DFT results

With BLYP+D3(BJ), we obtain for SrCaNBr (space group R3m) a theoretical smallest valence-to-conduction band gap at the same k-point of 2.287 eV.
Experiment gives unstrained HgSe (F-43m) a band gap of 0.0 eV (zero-gap material). Calculations on mercury(II) selenide (space group Pnma, no. 62) (-0.75% biaxial strain in the (100) plane) with HSE06+D3(BJ) yield a theoretical smallest valence-to-conduction band gap at the same k-point of 0.803 eV, a strain energy per atom of 0.669 meV atom⁻¹ and a mean in-plane stress σ_∥ (positive = tensile) of -0.504 GPa.